Computed values

The band of the symmetric Si-Cl stretch of Cl bonded to Si (mixed with the Si-Si stretch of Si bonded to three Cl and Si; the higher in wavenumber of 2 such; one mode per cell) at the reacting site after the step SiCl4(g) → SiCl3* + Cl* (at two bonded surface atoms (bare Si and bare Si)) on otherwise H-covered Si(110) (1.3 nm² cell) was studied in DFT (PBEsol) (remark: not checked against measurements; the product may have lower forms), where its IR intensity per cell with the field normal to the surface equals 40 km/mol.

The band of the O-H stretch of OH bonded to three La (3 modes per cell) at the reacting site after the step O-H* + MoO2Cl2 → O-MoO2Cl* + HCl on hydroxylated hexagonal La2O3(0001), with 10.0 OH per nm² (1.2 nm² cell) was studied in DFT (PBEsol) (remark: not checked against measurements; one of several forms of this termination; the product may have lower forms), where its IR intensity per cell with the field normal to the surface equals 25 km/mol.